We ran r2SCAN on the (010) surface of Sc6SiSe3S2 (C2/m) (5.6 Å film) and found that its average DOS within approximately ±0.2 eV of the Fermi level is 0.417 states/eV per atom.
We ran PBEsol+DMFT on Co₂CrGe (Fm3̄m) and found that its highest long-lived on-site d-electron moment in the paramagnetic (PM) phase is 2.913 Bohr magnetons and its maximum short-time (τ = 0) d-shell moment is 3.278 Bohr magnetons.
We ran LDA on a (112̄0)-oriented surface of Y₂Cu₂GeSn (P3m1) (8.7 Å thick film) (remark: doubtful) and found that its average DOS within approximately ±0.2 eV of the Fermi level is 0.364 states/eV per atom.
We ran r2SCAN on a substitutional cadmium impurity at the aluminum site (Cd_{Al}) (3-fold site) in D011 nickel trialuminide (1 in every 24 substituted) and found that its average DOS within approximately ±0.4 eV of the Fermi level is 0.281 states/eV per atom.
We ran PBEsol on a (010)-oriented surface of Ni₂CoVSi₅ (Imm2) (7.6 Å thick film) and found that its average DOS within approximately ±0.2 eV of the Fermi level is 0.432 states/eV per atom.
We ran PET-OMat-S+D3(BJ) (machine-learned potential) on Zr2TiS3Se3 (Cm) and found that its bulk modulus is 38 GPa.
We ran BEEF-vdW on neutral antisite platinum on the yttrium sublattice (Pt_{Y}) in Pt₂YCa (P4/mmm) (32-atom simulation cell) and found that its average DOS within approximately ±0.4 eV of the Fermi level is 0.391 states/eV per atom.
We ran r2SCAN on a (110)-oriented surface of B₂PAs (I4̄2d) (9.8 Å thick film) and found that its calculated minimum vertical band gap is 1.393 eV.